{"formula": "CuY3SiS7", "sg": "P63", "case": "holes", "xc": "HSE06 + SOC", "maximum PF/τ at 300 K [×10¹⁰ W/(m K² s)]": 6.8, "maximum PF/τ at 600 K [×10¹⁰ W/(m K² s)]": 12, "maximum PF/τ at 900 K [×10¹⁰ W/(m K² s)]": 13}
{"formula": "K2Pt(IO3)6", "sg": "R-3", "case": "holes", "xc": "r²SCAN + SOC", "remark": "The holes are so heavy that they may hop rather than move in bands, which the calculation assumes", "maximum PF/τ at 300 K [×10¹⁰ W/(m K² s)]": 3.4, "maximum PF/τ at 600 K [×10¹⁰ W/(m K² s)]": 2.7, "maximum PF/τ at 900 K [×10¹⁰ W/(m K² s)]": 2.2}
{"formula": "ordered Mg0.5Zn0.5Se", "sg": "Pmc21", "case": "free carriers (electrons)", "xc": "r²SCAN + SOC", "maximum PF/τ at 300 K [×10¹⁰ W/(m K² s)]": 1.7, "maximum PF/τ at 600 K [×10¹⁰ W/(m K² s)]": 4.7, "maximum PF/τ at 900 K [×10¹⁰ W/(m K² s)]": 8.5}
{"formula": "monoclinic Dy2O3", "sg": "C2/m", "case": "holes", "xc": "r²SCAN + SOC", "maximum PF/τ at 300 K [×10¹⁰ W/(m K² s)]": 17, "maximum PF/τ at 600 K [×10¹⁰ W/(m K² s)]": 23, "maximum PF/τ at 900 K [×10¹⁰ W/(m K² s)]": 24}
{"formula": "HgAg2GeTe2Se2", "sg": "C2", "case": "free carriers (electrons)", "xc": "HSE06 + SOC", "maximum PF/τ at 300 K [×10¹⁰ W/(m K² s)]": 4.1, "maximum PF/τ at 600 K [×10¹⁰ W/(m K² s)]": 14, "maximum PF/τ at 900 K [×10¹⁰ W/(m K² s)]": 28}
{"formula": "ordered Zr0.5Ti0.5Se2", "sg": "P2/m", "case": "free carriers (electrons)", "xc": "r²SCAN + SOC", "remark": "The undoped crystal's own electrons and holes change the coefficient by 10 μV/K or more up to 10²⁰ per cm³ at 300 K, up to 10²⁰ at 600 K and up to 10²¹ at 900 K, and the second set's often at heavier doping and lower temperature too. Those values, of which some even have their sign reversed, hang on the overlap, and on giving electrons and holes the same relaxation time. r2SCAN can close a real gap. HSE06 gives these bands a gap of 0.23 eV", "maximum PF/τ at 300 K [×10¹⁰ W/(m K² s)]": 18, "maximum PF/τ at 600 K [×10¹⁰ W/(m K² s)]": 47, "maximum PF/τ at 900 K [×10¹⁰ W/(m K² s)]": 56}
{"formula": "La3PdGa5O14", "sg": "P321", "case": "holes", "xc": "r²SCAN + SOC", "remark": "The holes are so heavy that they may hop rather than move in bands, which the calculation assumes", "maximum PF/τ at 300 K [×10¹⁰ W/(m K² s)]": 12, "maximum PF/τ at 600 K [×10¹⁰ W/(m K² s)]": 15, "maximum PF/τ at 900 K [×10¹⁰ W/(m K² s)]": 16}
{"formula": "As2Se2S", "sg": "R-3m", "case": "free carriers (electrons)", "xc": "HSE06 + SOC", "maximum PF/τ at 300 K [×10¹⁰ W/(m K² s)]": 9.7, "maximum PF/τ at 600 K [×10¹⁰ W/(m K² s)]": 38, "maximum PF/τ at 900 K [×10¹⁰ W/(m K² s)]": 77}